First-principles data

Ge2SiC3 (space group Cm) by MACE-MPA-0 (machine-learned potential) → E_form 0.47 eV/atom
Al4PAs3 (space group Cm) by DFT (LDA) (remark: doubtful: it includes the strain energy of another functional's geometry) → E_form -0.52 eV/atom
GeSi3C3Sn (space group P3m1) by DFT-PBE → E_form 0.40 eV/atom
TiPdZn2 (space group P4/mmm) by DFT-PBE (remark: doubtful: it includes the strain energy of another functional's geometry) → E_form -0.31 eV/atom
InGaAs2 (space group Amm2) by PBE+D3 (remark: doubtful: it includes the strain energy of another functional's geometry) → E_form -0.29 eV/atom
HfVS4 (space group P2/m) by DFT-PBE (remark: doubtful: it includes the strain energy of another functional's geometry) → E_form -1.22 eV/atom
BiSb3Se3Te3 (space group Cm), two-dimensional structure, layer number N = 1 by PBE+D3(BJ) → E_form -0.13 eV/atom
Cs2PdHgICl5 (space group I4mm) by PW91 → E_form -1.32 eV/atom
Sn3SiGe2 (space group Imm2) by optB86b-vdW (remark: doubtful: it includes the strain energy of another functional's geometry) → E_form 0.11 eV/atom
CaNiGeH (space group P4/nmm) by DFT-PBE (remark: doubtful: it includes the strain energy of another functional's geometry) → E_form -0.51 eV/atom
Cs2Pb2Cl3Br3 (space group Amm2) by PET-MAD-S 1.6 (machine-learned potential) → E_form -1.71 eV/atom
CdAlGaTe4 (space group I-4) by MS2 → E_form -0.42 eV/atom
WMoN2 (space group P3m1) by WC (remark: doubtful: it includes the strain energy of another functional's geometry) → E_form -0.49 eV/atom
2H-AlP by PET-OMAD-S+D3(BJ) (machine-learned potential) → E_form -0.51 eV/atom; vs lab value: AlP (F-43m): formation enthalpy = -164.5 kJ/mol (298 K, relative to white phosphorus)
Cs3NbAl2C3 (space group P-62m) by optB88-vdW → E_form 0.24 eV/atom
LiAg2 (space group P-3m1) by DFT-r2SCAN (remark: doubtful: it includes the strain energy of another functional's geometry) → E_form -0.09 eV/atom
Zr6FeTeS (space group P-6) by MACE-MPA-0 (machine-learned potential) → E_form -0.64 eV/atom
HfPtGe2 (space group Pmn2_1) by SevenNet-l3i5 (machine-learned potential) → E_form -0.57 eV/atom
Hf2ZrS6 (space group C2/m), two-dimensional structure, layer number N = 1 by RPBE (remark: doubtful: it includes the strain energy of another functional's geometry) → E_form -1.61 eV/atom
Li9Si4 (space group P63/mmc) by PBE+D3(BJ) (remark: doubtful: it includes the strain energy of another functional's geometry) → E_form -0.31 eV/atom
Y2SiGeO7 (space group Cm) by DFT-PBEsol → E_form -3.00 eV/atom
Si2CSn (space group Cm) by rev-vdW-DF2 → E_form 0.35 eV/atom
Ta2NbTe6 (space group C2/m) by PET-MAD-S 1.6 (machine-learned potential) → E_form -0.48 eV/atom
Cs4MnCoS4 (space group I222) by MACE-MPA-0 (machine-learned potential) → E_form -0.89 eV/atom